Within r²SCAN, cubic BiScKr2F6 in Fm-3m, cubic is found to have a volume of 16.8 Å³ per atom.
tetragonal Pd2HgH2 in I4/mmm, tetragonal was studied in r²SCAN, where its volume equals 11.3 Å³ per atom.
Within r2SCAN+rVV10, orthorhombic CsSeCN in Pnma, orthorhombic is found to have a volume of 27.0 Å³ per atom.
Within r²SCAN, tetragonal CsLaF4 in P4/mmm, tetragonal is found to have a volume of 19.9 Å³ per atom.
hexagonal SrCuSi in P63/mmc, hexagonal was studied in r²SCAN, where its volume equals 22.6 Å³ per atom.
cubic LiSi8 in P-43m, cubic was studied in PBEsol, where its volume equals 18.3 Å³ per atom.
hexagonal BaMo3S3 in P63/m, hexagonal was studied in r²SCAN, where its volume equals 20.7 Å³ per atom.
tetragonal ordered CaMg0.5Cd0.5 in P4/mmm, tetragonal was studied in r²SCAN, where its volume equals 29.5 Å³ per atom.
Within r2SCAN+rVV10, RbRuAs in P4/nmm is found to have a volume of 31.5 Å³ per atom.
cubic SrLaRh4 in F-43m, cubic was studied in r²SCAN, where its volume equals 18.8 Å³ per atom.
KNa2Al3F12 in C2 was studied in r²SCAN, where its volume equals 14.1 Å³ per atom.
Within r²SCAN, trigonal BaMg2N2 in P-3m1, trigonal is found to have a volume of 15.7 Å³ per atom.
trigonal CuHS in P-3m1, trigonal was studied in r2SCAN+D4, where its volume equals 13.7 Å³ per atom.
rhombohedral CsScSe2 in R-3m, rhombohedral was studied in r2SCAN+rVV10, where its volume equals 28.7 Å³ per atom.
tetragonal NaAgIn4Pb in P4/mmm, tetragonal was studied in r²SCAN, where its volume equals 25.8 Å³ per atom.
Within r²SCAN, tetragonal KAgZnS2 in I-4m2, tetragonal is found to have a volume of 22.1 Å³ per atom.